Relaxed structures from a DFT study of As on Si's site next to interstitial C in SiC (P63mc)

They can include metastable forms and reference structures, such as a clean host or a free molecule. Learned potentials proposed many of the starting structures, and made any amorphous part.

A periodic cell (AsC201Si199, charge +1, net moment 2 μB), relaxed in HSE06:
401
Lattice="15.3638 0 0 -7.6819 13.3055 0 0 0 20.1123" pbc="T T T"
Si 3.069 0.002 0.001
Si 6.142 0.002 -0.002
Si 3.066 5.324 -0.001
Si 4.603 7.987 -0.001
Si -3.076 10.647 -0.002
Si 6.14 10.65 -0.001
C 13.728 2.719 1.759
C -0.004 0.009 1.862
C 3.071 0.001 1.895
C 6.145 0.002 1.886
C 9.215 0.004 1.883
C 12.288 0.006 1.884
C 1.527 2.66 1.862
C 4.601 2.664 1.882
C 7.667 2.668 1.877
C 10.718 2.677 1.862
C -0.006 5.322 1.884
C 3.061 5.318 1.892
C 6.136 5.327 1.884
C 9.201 5.332 1.877
C 12.259 5.346 1.862
C -1.541 7.985 1.883
C 1.533 7.984 1.885
C 4.603 7.987 1.888
C 7.673 7.99 1.884
C 10.741 7.993 1.877
C -3.074 10.645 1.886
C -0.001 10.645 1.884
C 3.071 10.648 1.885
C 6.144 10.657 1.892
C 9.212 10.651 1.882
Si -0.096 1.83 2.275
Si 12.246 1.789 2.448
Si -1.572 4.467 2.448
Si 3.072 1.773 2.518
Si 6.141 1.776 2.511
Si 9.195 1.78 2.501
Si 1.527 4.419 2.517
Si 4.604 4.435 2.514
Si 7.67 4.44 2.509
Si 10.731 4.449 2.497
Si -3.089 7.114 2.501
Si -0.003 7.099 2.508
Si 3.068 7.095 2.513
Si 6.14 7.1 2.513
Si 9.208 7.104 2.509
Si -4.613 9.761 2.511
Si -1.536 9.758 2.512
Si 1.536 9.758 2.512
Si 4.608 9.762 2.513
Si 7.68 9.762 2.514
Si -6.145 12.42 2.518
Si -3.069 12.416 2.516
Si -0.001 12.418 2.512
Si 3.069 12.42 2.508
Si 6.155 12.435 2.517
C -0.427 2.022 4.022
C 3.203 1.759 4.41
C 6.181 1.767 4.404
C 9.19 1.771 4.396
C 12.154 1.774 4.372
C 1.542 4.397 4.424
C 4.618 4.434 4.41
C 7.676 4.437 4.405
C 10.733 4.448 4.398
C -1.605 4.554 4.372
C -3.084 7.123 4.396
C 0.005 7.087 4.403
C 3.074 7.092 4.408
C 6.144 7.097 4.407
C 9.214 7.101 4.405
C -4.585 9.73 4.404
C -1.523 9.749 4.405
C 1.543 9.754 4.405
C 4.614 9.759 4.408
C 7.687 9.751 4.41
C -6.067 12.314 4.411
C -3.043 12.402 4.408
C 0.014 12.411 4.405
C 3.084 12.42 4.403
C 6.182 12.433 4.424
C 0.546 1.459 4.77
Si 4.685 2.663 5.037
Si 7.681 2.664 5.029
Si 10.665 2.682 5.029
As 13.612 2.786 5.009
Si 0.015 5.324 5.031
Si 3.087 5.324 5.036
Si 6.147 5.328 5.031
Si 9.199 5.333 5.027
Si 12.228 5.39 5.029
Si -1.533 7.982 5.026
Si 1.541 7.982 5.028
Si 4.611 7.982 5.03
Si 7.678 7.98 5.031
Si 10.752 7.983 5.029
Si -6.109 10.579 5.037
Si -3.057 10.631 5.029
Si 0.009 10.64 5.027
Si 3.077 10.642 5.028
Si 6.151 10.632 5.036
Si -4.567 13.282 5.033
Si -1.517 13.299 5.029
Si 1.539 13.303 5.026
Si 4.615 13.292 5.031
Si 1.789 2.681 5.157
Si 7.792 13.076 5.157
C 9.226 -0.001 6.911
C 12.298 0 6.91
C -1.524 2.654 6.916
C 4.635 2.663 6.927
C 7.692 2.661 6.916
C 10.753 2.663 6.911
C 0.004 5.317 6.91
C 3.085 5.322 6.924
C 6.151 5.322 6.919
C 9.219 5.322 6.915
C 12.289 5.323 6.911
C -4.604 7.975 6.916
C -1.532 7.978 6.911
C 1.54 7.98 6.913
C 4.612 7.982 6.915
C 7.685 7.979 6.919
C -3.064 10.637 6.915
C 0.007 10.641 6.913
C 3.078 10.643 6.913
C 6.152 10.634 6.924
C 9.23 10.621 6.927
C -4.595 13.298 6.919
C -1.526 13.302 6.915
C 1.605 2.676 7.005
C 7.703 13.239 7.005
Si 13.841 0.845 7.549
Si 7.689 0.886 7.545
Si 10.756 0.885 7.544
Si 0.043 3.558 7.549
Si -1.534 6.21 7.544
Si 1.548 6.21 7.547
Si 7.683 6.209 7.55
Si -3.068 8.865 7.545
Si 0.005 8.868 7.544
Si 3.077 8.868 7.545
Si -1.529 11.527 7.545
Si 1.541 11.529 7.544
Si 4.615 11.521 7.547
Si 1.564 0.872 7.579
Si 4.625 0.885 7.551
Si 3.125 3.566 7.6
Si 6.163 3.55 7.556
Si 9.216 3.552 7.552
Si 12.271 3.56 7.56
Si 4.618 6.213 7.551
Si 10.75 6.21 7.552
Si 6.147 8.861 7.551
Si 9.225 8.855 7.556
Si -4.6 11.519 7.551
Si 7.693 11.478 7.6
C 4.617 0.886 9.442
C 7.688 0.886 9.435
C 10.761 0.886 9.432
C 13.836 0.886 9.432
C 0.005 3.542 9.432
C 6.156 3.549 9.443
C 9.224 3.547 9.438
C 12.298 3.544 9.435
C -1.532 6.205 9.432
C 1.542 6.205 9.436
C 4.615 6.21 9.44
C 7.686 6.207 9.439
C 10.758 6.205 9.438
C -3.069 8.866 9.435
C 0.004 8.867 9.433
C 3.076 8.869 9.435
C 6.148 8.865 9.44
C 9.224 8.861 9.444
C -4.604 11.526 9.442
C -1.531 11.529 9.435
C 1.541 11.53 9.433
C 4.616 11.529 9.436
C 1.549 0.88 9.457
C 3.097 3.555 9.472
C 7.689 11.508 9.472
Si -1.529 2.657 10.06
Si 1.551 2.658 10.066
Si 4.626 2.658 10.075
Si 7.688 2.659 10.062
Si 10.756 2.657 10.059
Si -3.068 5.323 10.059
Si 0.005 5.321 10.058
Si 3.082 5.328 10.073
Si 6.151 5.322 10.064
Si 9.22 5.321 10.062
Si -4.604 7.979 10.062
Si -1.532 7.982 10.057
Si 1.54 7.982 10.058
Si 4.612 7.982 10.063
Si 7.685 7.979 10.064
Si -6.134 10.631 10.075
Si -3.066 10.64 10.06
Si 0.004 10.642 10.057
Si 3.076 10.642 10.058
Si 6.146 10.633 10.073
Si -7.672 13.295 10.066
Si -4.597 13.298 10.069
Si -1.529 13.302 10.06
Si 1.54 13.303 10.057
Si 4.612 13.302 10.058
C 12.294 -0.001 11.94
C -1.533 2.66 11.94
C 1.54 2.661 11.947
C 7.685 2.66 11.944
C 10.757 2.66 11.94
C -3.07 5.321 11.94
C 0.003 5.32 11.94
C 6.147 5.322 11.947
C 9.219 5.322 11.944
C -4.606 7.982 11.944
C -1.533 7.982 11.94
C 1.539 7.983 11.942
C 4.61 7.983 11.946
C 7.683 7.982 11.947
C -3.069 10.642 11.944
C 0.003 10.643 11.941
C 3.075 10.643 11.942
C -7.68 13.303 11.947
C -4.603 13.302 11.95
C -1.532 13.304 11.944
C 1.539 13.304 11.94
C 4.616 2.659 11.954
C 3.075 5.326 11.952
C -6.14 10.64 11.954
C 6.144 10.641 11.952
Si 0.003 1.772 12.572
Si 3.077 1.772 12.576
Si 6.15 1.771 12.577
Si 9.219 1.772 12.57
Si 12.293 1.773 12.569
Si -1.534 4.435 12.569
Si 1.539 4.436 12.574
Si 4.612 4.435 12.577
Si 7.683 4.434 12.573
Si 10.755 4.435 12.569
Si -3.07 7.097 12.57
Si 0.002 7.096 12.57
Si 3.074 7.099 12.577
Si 6.146 7.096 12.576
Si 9.219 7.096 12.573
Si -4.604 9.755 12.577
Si -1.533 9.756 12.572
Si 1.538 9.757 12.572
Si 4.608 9.756 12.577
Si 7.684 9.755 12.577
Si -6.141 12.416 12.576
Si -3.068 12.416 12.575
Si 0.003 12.417 12.572
Si 3.074 12.417 12.57
Si 6.146 12.416 12.574
C -0.001 1.775 14.46
C 3.072 1.774 14.464
C 6.145 1.773 14.465
C 9.215 1.773 14.457
C 12.289 1.775 14.457
C -1.538 4.437 14.457
C 1.535 4.437 14.463
C 4.608 4.436 14.466
C 7.679 4.436 14.462
C 10.752 4.437 14.457
C -3.073 7.1 14.458
C -0.001 7.098 14.46
C 3.071 7.099 14.466
C 6.144 7.098 14.465
C 9.217 7.099 14.463
C -4.608 9.759 14.465
C -1.536 9.758 14.462
C 1.535 9.758 14.463
C 4.607 9.758 14.466
C 7.681 9.759 14.466
C -6.146 12.419 14.464
C -3.072 12.418 14.465
C -0.001 12.418 14.462
C 3.071 12.418 14.46
C 6.144 12.419 14.463
Si -0.001 0 15.08
Si 3.073 0 15.083
Si 6.145 0 15.085
Si 9.216 0 15.081
Si 12.288 0 15.079
Si 1.536 2.662 15.08
Si 4.609 2.661 15.084
Si 7.679 2.661 15.082
Si 10.749 2.661 15.073
Si 13.825 2.663 15.076
Si -3.075 5.328 15.073
Si -0.002 5.325 15.079
Si 3.071 5.324 15.084
Si 6.143 5.324 15.085
Si 9.215 5.324 15.079
Si -4.61 7.986 15.082
Si -1.537 7.985 15.081
Si 1.535 7.985 15.084
Si 4.607 7.985 15.087
Si 7.68 7.985 15.085
Si -6.145 10.645 15.084
Si -3.072 10.645 15.085
Si -0.001 10.645 15.084
Si 3.071 10.645 15.084
Si 6.143 10.645 15.084
C 3.071 0.001 16.968
C 6.142 0.001 16.971
C 9.214 0.002 16.967
C 12.284 0.002 16.963
C 15.361 0.002 16.964
C 1.533 2.663 16.964
C 4.605 2.662 16.969
C 7.675 2.663 16.966
C 10.741 2.662 16.954
C 13.818 2.667 16.96
C -3.08 5.334 16.954
C -0.004 5.328 16.963
C 3.068 5.326 16.969
C 6.14 5.325 16.97
C 9.211 5.327 16.963
C -4.614 7.989 16.966
C -1.54 7.987 16.967
C 1.532 7.986 16.97
C 4.605 7.986 16.973
C 7.677 7.987 16.97
C -6.148 10.648 16.969
C -3.075 10.647 16.971
C -0.003 10.646 16.97
C 3.069 10.647 16.97
C 6.141 10.647 16.969
Si 1.535 0.888 17.589
Si 4.606 0.888 17.598
Si 7.677 0.889 17.596
Si 10.749 0.89 17.589
Si 13.821 0.888 17.581
Si -0.004 3.554 17.581
Si 3.07 3.552 17.591
Si 6.14 3.551 17.595
Si 9.208 3.553 17.587
Si 12.27 3.56 17.563
Si -1.542 6.213 17.589
Si 1.532 6.212 17.595
Si 4.604 6.212 17.599
Si 7.675 6.214 17.595
Si 10.745 6.216 17.587
Si -3.077 8.873 17.596
Si -0.004 8.873 17.597
Si 3.069 8.873 17.598
Si 6.141 8.874 17.599
Si 9.213 8.874 17.595
Si -4.612 11.534 17.598
Si -1.539 11.533 17.599
Si 1.532 11.534 17.597
Si 4.605 11.534 17.595
Si 7.678 11.532 17.591
C 12.249 3.573 19.438
C 1.534 0.889 19.481
C 4.604 0.889 19.492
C 7.676 0.891 19.489
C 10.748 0.893 19.484
C 13.818 0.894 19.471
C -0.01 3.554 19.471
C 3.07 3.554 19.481
C 6.136 3.553 19.486
C 9.199 3.557 19.477
C -1.545 6.212 19.484
C 1.53 6.212 19.489
C 4.6 6.213 19.492
C 7.67 6.216 19.487
C 10.737 6.222 19.477
C -3.079 8.874 19.489
C -0.005 8.873 19.49
C 3.067 8.874 19.491
C 6.138 8.877 19.492
C 9.209 8.877 19.486
C -4.613 11.535 19.492
C -1.54 11.534 19.491
C 1.532 11.535 19.49
C 4.604 11.536 19.489
C 7.676 11.531 19.481
Si 13.777 2.691 20.021
Si 9.212 0.004 20.106
Si 12.286 0.004 20.099
Si 1.537 2.667 20.083
Si 4.604 2.664 20.108
Si 7.669 2.667 20.103
Si 10.731 2.674 20.084
Si -0.006 5.325 20.099
Si 6.137 5.326 20.108
Si 9.204 5.331 20.1
Si 12.268 5.337 20.084
Si -1.542 7.987 20.106
Si 1.531 7.986 20.109
Si 7.674 7.989 20.108
Si 10.744 7.992 20.103
Si -0.004 10.647 20.109
Si 3.068 10.648 20.109
Si 9.213 10.648 20.108
Si 7.677 13.302 20.083

A periodic cell (AsC201Si199, net moment 1 μB), relaxed in HSE06:
401
Lattice="15.3638 0 0 -7.6819 13.3055 0 0 0 20.1123" pbc="T T T"
Si 1.536 2.664 -0.001
Si -0.001 5.325 -0.002
Si 3.073 5.325 -0.002
Si 1.536 7.984 -0.002
Si 0 10.644 -0.002
Si 3.073 10.644 -0.002
C 0 0.008 1.882
C 3.073 0.008 1.882
C 6.148 0.004 1.884
C 9.218 0 1.885
C 12.289 0.004 1.884
C -1.537 2.667 1.884
C 1.536 2.667 1.886
C 4.61 2.667 1.884
C 7.683 2.664 1.885
C 10.753 2.664 1.885
C -3.075 5.328 1.884
C -0.001 5.326 1.885
C 3.074 5.326 1.885
C 6.148 5.328 1.884
C 9.218 5.335 1.884
C -4.602 7.999 1.866
C -1.537 7.987 1.882
C 1.536 7.986 1.885
C 4.61 7.987 1.882
C 7.675 7.999 1.865
C 0.001 10.646 1.885
C 3.072 10.646 1.885
C -6.145 10.656 1.874
C -3.069 10.652 1.877
C 6.142 10.652 1.877
Si -0.001 1.781 2.513
Si 3.074 1.781 2.513
Si 6.144 1.777 2.509
Si 9.218 1.773 2.507
Si 12.293 1.777 2.509
Si -1.538 4.441 2.513
Si 1.536 4.441 2.513
Si 4.611 4.441 2.513
Si 7.683 4.44 2.508
Si 10.754 4.44 2.508
Si -3.076 7.104 2.508
Si -0.001 7.1 2.513
Si 3.074 7.1 2.513
Si 6.149 7.104 2.508
Si 9.218 7.13 2.481
Si -4.608 9.773 2.5
Si -1.538 9.761 2.511
Si 1.536 9.759 2.514
Si 4.611 9.761 2.511
Si 7.681 9.773 2.5
Si -6.145 12.428 2.508
Si -3.074 12.425 2.507
Si 0 12.419 2.513
Si 3.073 12.419 2.513
Si 6.147 12.425 2.507
C 9.218 7.16 4.349
C -0.002 1.786 4.406
C 3.075 1.786 4.406
C 6.144 1.775 4.404
C 9.218 1.764 4.405
C 12.292 1.775 4.404
C -1.542 4.442 4.406
C 1.536 4.443 4.406
C 4.615 4.442 4.406
C 7.69 4.437 4.41
C 10.747 4.437 4.411
C -3.079 7.106 4.402
C -0.003 7.101 4.405
C 3.075 7.101 4.405
C 6.152 7.106 4.402
C -4.608 9.787 4.388
C -1.539 9.762 4.404
C 1.536 9.758 4.407
C 4.612 9.762 4.404
C 7.681 9.787 4.387
C -6.145 12.437 4.399
C -3.075 12.429 4.397
C -0.001 12.416 4.407
C 3.074 12.416 4.407
C 6.148 12.429 4.397
Si 9.218 5.397 4.946
Si 0 0.012 5.024
Si 3.073 0.012 5.024
Si -1.539 2.67 5.029
Si 1.536 2.67 5.027
Si 4.612 2.67 5.029
Si 7.685 2.651 5.003
Si 10.751 2.651 5.003
Si -0.003 5.327 5.026
Si 3.076 5.327 5.026
Si 6.153 5.331 5.026
Si 12.284 5.331 5.026
Si -4.606 8.023 5.011
Si -1.54 7.988 5.027
Si 1.536 7.983 5.027
Si 4.613 7.988 5.027
Si 7.679 8.023 5.01
Si -0.002 10.64 5.028
Si 3.075 10.64 5.028
Si -6.145 10.666 5.018
Si -3.073 10.659 5.022
Si 6.146 10.659 5.022
Si -1.541 13.301 5.022
Si 1.536 13.292 5.031
Si 4.614 13.301 5.022
C 9.218 5.772 6.738
C 0.001 0.015 6.911
C 3.072 0.015 6.911
C 7.613 2.531 6.896
C 10.824 2.531 6.896
C 1.536 2.669 6.914
C 4.621 2.667 6.917
C 13.816 2.667 6.917
C -0.005 5.323 6.912
C 3.078 5.323 6.912
C 6.171 5.329 6.91
C 12.266 5.329 6.91
C -1.538 7.986 6.913
C 1.536 7.977 6.913
C 4.611 7.986 6.913
C -4.57 8.1 6.89
C 7.643 8.1 6.89
C -0.003 10.632 6.915
C 3.076 10.632 6.915
C -6.145 10.68 6.905
C -3.068 10.672 6.906
C 6.141 10.672 6.906
C -1.563 13.269 6.906
C 1.536 13.273 6.924
C 4.636 13.269 6.906
Si 1.536 0.896 7.542
Si 4.607 0.887 7.546
Si 13.83 0.887 7.546
Si -0.003 3.55 7.544
Si 3.076 3.55 7.544
Si -1.542 6.21 7.543
Si 1.536 6.205 7.543
Si 4.615 6.21 7.543
Si 7.624 6.361 7.533
Si 10.813 6.361 7.534
Si -3.052 8.92 7.542
Si 0 8.859 7.544
Si 3.073 8.859 7.544
Si 6.125 8.92 7.542
Si 9.218 8.915 7.536
Si -4.607 11.549 7.54
Si -1.543 11.516 7.546
Si 1.536 11.499 7.549
Si 4.616 11.516 7.546
Si 7.68 11.549 7.54
Si 7.638 0.781 7.555
Si 10.799 0.781 7.555
Si 6.153 3.553 7.565
Si 12.283 3.553 7.564
As 9.218 3.115 7.72
C 9.219 4.881 7.812
C 7.659 0.825 9.444
C 10.778 0.825 9.444
C 1.536 0.888 9.435
C 4.61 0.882 9.438
C 13.826 0.882 9.438
C -0.004 3.544 9.435
C 3.077 3.544 9.435
C -1.535 6.201 9.432
C 1.536 6.201 9.434
C 4.607 6.201 9.432
C 7.638 6.27 9.42
C 10.799 6.27 9.42
C -3.066 8.884 9.433
C 0 8.858 9.435
C 3.073 8.858 9.435
C 6.139 8.884 9.433
C 9.218 8.884 9.431
C -4.608 11.536 9.433
C -1.541 11.512 9.437
C 1.536 11.506 9.439
C 4.614 11.512 9.437
C 7.681 11.536 9.433
C 6.168 3.536 9.451
C 12.268 3.535 9.451
C 9.218 3.294 9.639
Si 9.218 5.257 9.763
Si 0.002 0 10.059
Si 3.071 0 10.059
Si 7.631 2.562 10.147
Si 10.805 2.562 10.147
Si 1.536 2.659 10.057
Si 4.612 2.656 10.062
Si 13.825 2.656 10.062
Si -0.001 5.319 10.056
Si 3.074 5.319 10.056
Si 6.156 5.332 10.055
Si 12.28 5.332 10.055
Si -4.605 8.003 10.064
Si -1.541 7.978 10.054
Si 1.536 7.974 10.057
Si 4.614 7.978 10.054
Si 7.678 8.003 10.064
Si -3.076 10.641 10.061
Si -0.004 10.627 10.06
Si 3.077 10.628 10.06
Si 6.149 10.641 10.061
Si -6.145 10.65 10.055
Si -1.555 13.271 10.07
Si 1.536 13.272 10.067
Si 4.628 13.271 10.07
C 1.536 2.658 11.943
C 4.608 2.654 11.947
C 13.829 2.654 11.947
C -0.001 5.317 11.942
C 3.074 5.317 11.942
C 6.149 5.316 11.937
C 9.218 5.294 11.852
C 12.288 5.316 11.937
C -1.538 7.977 11.94
C 1.536 7.976 11.942
C 4.611 7.977 11.94
C 7.684 7.984 11.944
C 10.753 7.984 11.944
C -6.145 10.645 11.942
C -3.077 10.638 11.947
C -0.002 10.635 11.945
C 3.075 10.635 11.945
C 6.15 10.638 11.947
C -7.681 13.303 11.945
C -4.61 13.303 11.945
C 7.658 2.626 11.999
C 10.779 2.626 11.999
C -1.545 13.291 11.954
C 1.536 13.291 11.95
C 4.618 13.291 11.954
Si 7.701 4.434 12.545
Si 10.736 4.434 12.545
Si 9.218 7.056 12.529
Si 0.003 1.771 12.574
Si 3.07 1.771 12.574
Si 6.127 1.756 12.603
Si 9.218 1.755 12.594
Si 12.31 1.756 12.603
Si -1.541 4.431 12.57
Si 1.536 4.433 12.571
Si 4.614 4.431 12.57
Si -3.078 7.09 12.565
Si -0.002 7.091 12.569
Si 3.075 7.091 12.569
Si 6.151 7.09 12.565
Si -1.541 9.749 12.572
Si 1.536 9.749 12.572
Si 4.614 9.749 12.572
Si -4.615 9.751 12.574
Si 7.688 9.751 12.574
Si -6.145 12.415 12.573
Si -3.079 12.408 12.579
Si -0.004 12.407 12.578
Si 3.077 12.407 12.578
Si 6.152 12.408 12.579
C 9.218 7.083 14.441
C 0.002 1.771 14.465
C 3.071 1.771 14.465
C 6.136 1.763 14.484
C 9.218 1.763 14.478
C 12.301 1.763 14.484
C -1.537 4.43 14.462
C 1.536 4.433 14.463
C 4.61 4.43 14.462
C 7.684 4.429 14.452
C 10.752 4.429 14.452
C -3.073 7.091 14.458
C 0 7.092 14.461
C 3.073 7.092 14.461
C 6.146 7.091 14.458
C -4.611 9.754 14.464
C -1.538 9.752 14.463
C 1.536 9.752 14.464
C 4.611 9.752 14.463
C 7.684 9.754 14.464
C -6.145 12.416 14.464
C -3.076 12.413 14.468
C -0.002 12.412 14.469
C 3.075 12.412 14.469
C 6.149 12.413 14.468
Si -1.532 2.659 15.091
Si 1.536 2.66 15.085
Si 4.605 2.659 15.091
Si 7.68 2.659 15.083
Si 10.757 2.659 15.083
Si -0.001 5.319 15.082
Si 3.074 5.319 15.082
Si 6.151 5.317 15.076
Si 9.218 5.316 15.073
Si 12.286 5.317 15.076
Si -1.538 7.978 15.081
Si 1.536 7.978 15.082
Si 4.611 7.978 15.081
Si 7.687 7.974 15.071
Si 10.749 7.974 15.071
Si -3.075 10.638 15.084
Si -0.001 10.638 15.085
Si 3.074 10.638 15.085
Si 6.148 10.638 15.084
Si 9.218 10.641 15.083
Si -7.68 13.303 15.086
Si -4.611 13.303 15.086
Si -1.54 13.297 15.093
Si 1.536 13.297 15.091
Si 4.613 13.297 15.093
C 0 0 16.971
C 3.073 0 16.971
C -1.534 2.661 16.975
C 1.536 2.661 16.971
C 4.607 2.661 16.975
C 7.681 2.66 16.971
C 10.755 2.66 16.971
C 0 5.321 16.969
C 3.073 5.321 16.969
C 6.147 5.32 16.966
C 9.218 5.32 16.964
C 12.29 5.32 16.966
C -1.536 7.98 16.967
C 1.536 7.981 16.969
C 4.609 7.98 16.967
C 7.683 7.98 16.961
C 10.753 7.98 16.961
C -6.145 10.645 16.968
C -3.073 10.643 16.969
C 0 10.641 16.971
C 3.073 10.641 16.971
C 6.146 10.643 16.969
C -1.537 13.302 16.976
C 1.536 13.301 16.975
C 4.61 13.302 16.976
Si 1.536 0.888 17.599
Si 4.609 0.887 17.6
Si 7.682 0.886 17.599
Si 10.755 0.886 17.599
Si 13.828 0.887 17.6
Si 0.001 3.549 17.6
Si 3.072 3.549 17.6
Si 6.146 3.548 17.597
Si 9.218 3.548 17.596
Si 12.291 3.548 17.597
Si -1.538 6.207 17.595
Si 1.536 6.208 17.597
Si 4.611 6.207 17.595
Si 7.683 6.208 17.591
Si 10.753 6.208 17.591
Si -3.073 8.868 17.591
Si 0 8.867 17.597
Si 3.073 8.867 17.597
Si 6.146 8.868 17.591
Si 9.218 8.869 17.59
Si -4.609 11.531 17.596
Si -1.536 11.528 17.599
Si 1.536 11.528 17.6
Si 4.609 11.528 17.599
Si 7.682 11.531 17.596
C 1.536 0.89 19.49
C 4.61 0.89 19.491
C 7.683 0.889 19.491
C 10.754 0.889 19.491
C 13.827 0.89 19.491
C 0 3.55 19.492
C 3.073 3.55 19.492
C 6.146 3.551 19.49
C 9.218 3.551 19.49
C 12.29 3.551 19.49
C -1.537 6.21 19.488
C 1.536 6.21 19.49
C 4.61 6.21 19.488
C 7.682 6.212 19.485
C 10.755 6.212 19.485
C -3.07 8.874 19.481
C 0.001 8.87 19.489
C 3.072 8.87 19.489
C 6.143 8.874 19.481
C 9.218 8.875 19.481
C -4.608 11.535 19.487
C -1.534 11.533 19.49
C 1.536 11.531 19.492
C 4.607 11.533 19.49
C 7.681 11.535 19.487
Si 0 0.004 20.109
Si 3.073 0.004 20.109
Si 6.147 0.002 20.109
Si 9.218 0 20.11
Si 12.29 0.002 20.109
Si -1.537 2.664 20.11
Si 4.61 2.664 20.11
Si 7.683 2.664 20.109
Si 10.754 2.664 20.109
Si -3.074 5.325 20.108
Si 6.147 5.325 20.108
Si 9.218 5.327 20.106
Si -4.606 7.99 20.097
Si -1.537 7.985 20.107
Si 4.61 7.985 20.107
Si 7.679 7.99 20.097
Si -6.145 10.649 20.102
Si -3.071 10.647 20.105
Si 6.144 10.647 20.105
